amorphous Ga2O3, 11 O atoms (those within 4 Å of the defect) at an O vacancy (charge +2; the missing O was bonded to 3 Ga; nearest metals Ga at 2.4 Å, Ga at 2.7 Å, Ga at 2.8 Å, Ga at 3.0 Å and Ga at 3.0 Å)
functional: r²SCAN
remark: not checked against measurements; a learned potential made the glass; without the cell's charged background, about 0.2 eV higher per unit of positive charge
average O 1s XPS binding-energy shift (initial-state approximation, referenced to the same atoms without the defect): 0.04 eV

low-density non-crystalline InGaZnO4 (mass density 5.53 g/cm³), 11 O atoms (those within 4 Å of the defect) at an O vacancy (charge 0; the missing O was bonded to 2 In and 2 Ga; nearest metals Ga at 1.8 Å, In at 1.9 Å, Ga at 2.4 Å, In at 2.6 Å and Ga at 3.4 Å)
functional: r²SCAN
remark: not checked against measurements; a learned potential made the glass
average O 1s XPS binding-energy shift (initial-state approximation, referenced to the same atoms without the defect): -0.03 eV

indium gallium oxide (amorphous, 3 In per 1 Ga), 13 non-hydroxyl O atoms (those within 4 Å of the defect) at interstitial H (charge +1; as a hydroxyl; nearest metals In at 2.4 Å, In at 2.6 Å, Ga at 2.8 Å, In at 2.8 Å and In at 3.0 Å)
functional: r²SCAN
remark: not checked against measurements; a learned potential made the glass; includes a lasting rearrangement of the glass; without the cell's charged background, about 0.2 eV higher per unit of positive charge
average O 1s XPS binding-energy shift (initial-state approximation, referenced to the same atoms without the defect): -0.03 eV

gallium zinc oxide (amorphous, 1 Ga per 2 Zn), 11 O atoms (those within 4 Å of the defect) at an O vacancy (charge +2; the missing O was bonded to 1 Ga and 2 Zn; nearest metals Zn at 2.1 Å, Zn at 2.1 Å, Ga at 2.5 Å, Zn at 2.9 Å and Zn at 3.3 Å)
functional: r²SCAN
remark: not checked against measurements; a learned potential made the glass; includes a lasting rearrangement of the glass; without the cell's charged background, about 0.2 eV higher per unit of positive charge
average O 1s XPS binding-energy shift (initial-state approximation, referenced to the same atoms without the defect): 0.47 eV

amorphous In-Zn oxide (In:Zn = 5:1), 11 non-hydroxyl O atoms (those within 4 Å of the defect) at interstitial H (charge +1; as a hydroxyl; nearest metals In at 2.5 Å, In at 2.6 Å, In at 2.7 Å, In at 2.8 Å and Zn at 2.9 Å)
functional: r²SCAN
remark: not checked against measurements; a learned potential made the glass; without the cell's charged background, about 0.2 eV higher per unit of positive charge
average O 1s XPS binding-energy shift (initial-state approximation, referenced to the same atoms without the defect): 0.09 eV

amorphous In-Ga-Zn oxide (In:Ga:Zn = 2:3:1), 12 O atoms (those within 4 Å of the defect) at interstitial H (charge -1; as H on metal; nearest metals Zn at 1.6 Å, Ga at 1.7 Å, Ga at 3.2 Å, Ga at 3.5 Å and Zn at 3.6 Å)
functional: r²SCAN
remark: not checked against measurements; a learned potential made the glass; usually not the lowest form at this charge; without the cell's charged background, about 0.2 eV higher per unit of positive charge
average O 1s XPS binding-energy shift (initial-state approximation, referenced to the same atoms without the defect): -0.09 eV

amorphous phase of In-Ga-Zn-O with 1:1:4 cation stoichiometry, 11 O atoms (those within 4 Å of the defect) at interstitial H (charge -1; as H on metal; nearest metals Zn at 1.6 Å, Zn at 1.7 Å, Ga at 3.0 Å, Ga at 3.1 Å and Zn at 3.6 Å)
functional: r²SCAN
remark: not checked against measurements; a learned potential made the glass; usually not the lowest form at this charge; without the cell's charged background, about 0.2 eV higher per unit of positive charge
average O 1s XPS binding-energy shift (initial-state approximation, referenced to the same atoms without the defect): 0.07 eV

amorphous In-Ga-Zn oxide (In:Ga:Zn = 2:1:3), 14 O atoms (those within 4 Å of the defect) at an O vacancy holding one H (charge -1; as H on metal; the missing O was bonded to 2 In and 2 Zn; nearest metals Zn at 1.8 Å, Zn at 1.9 Å, In at 2.4 Å, In at 3.1 Å and Zn at 3.5 Å)
functional: r²SCAN
remark: not checked against measurements; a learned potential made the glass; the structure isn't a minimum in HSE06; it may ionize in a larger cell; metals trap two of the electrons, and in HSE06 such forms are almost never as stable as charge +1; without the cell's charged background, about 0.2 eV higher per unit of positive charge
average O 1s XPS binding-energy shift (initial-state approximation, referenced to the same atoms without the defect): -0.01 eV